Task: estimate the MACE-MPA-0+D3(BJ) (machine-learned potential) result for RbLiSeO4 (F-43m).
Answer: lowest zone-center optical phonon frequency (negative if imaginary) -130.4 cm^-1

Task: estimate the PET-MAD-S 1.6 (machine-learned potential) result for Al2ScPd2 (C2/m, monoclinic).
Answer: lowest zone-center optical phonon frequency (negative if imaginary) 81.12 cm^-1